Simulation summary

According to r2SCAN ΔSCF on r2SCAN+rVV10 geometries, a surface Zr atom (bonded to 6 O, and to O of the adsorbate; 1.5 Å below the adsorbate-free surface's top heavy atom; one of 2 alike) beside intact adsorbed RuO4 on hydroxylated m-ZrO2(-111) at a bridging OH coverage of 4.5 nm⁻² (at a coverage of 0.75/nm²) (remark: its lab check passed, but had no case like this; a bond of the surface opens; less sure for a transition metal in a compound) has a ΔEB(Zr 3d5/2) relative to the substrate line of -0.03 eV, an initial-state component of the Zr 3d5/2 binding energy shift with respect to the substrate line of -0.11 eV and a final-state relaxation term in BE(Zr 3d5/2) − BE(substrate Zr 3d5/2) of 0.08 eV.